DFT results

Q: What does PBEsol give for Sc2N (P6_3mc) (+3.6% biaxial strain in the (11-20) plane)?
A: The lowest optical phonon at the zone centre (negative if imaginary) is 39.13 cm⁻¹.

Task: estimate the PET-OMat-S (machine-learned potential) result for NiPdIn2 (P4/mmm) (+6.75% shear strain between [001] and [100]).
Answer: lowest optical phonon at the zone centre (negative if imaginary) 46.69 cm⁻¹